{"compound": "BaCu2Te2", "space_group": "Pnma", "system": "elements: Cu and Te", "method": "r2SCAN+rVV10", "ΔE for the lowest-energy Cu↔Te site swap [eV]": 3.68}